Calculated properties

HfSiO4 (Cmmm)
functional: GW (G₀W₀@HSE06)
computed E<sub>g</sub>^dir: 4.372 eV

Pb<sub>2</sub>Cd<sub>3</sub>SeTe<sub>4</sub> (Cm)
functional: r²SCAN
computed E<sub>g</sub>^dir: 1.631 eV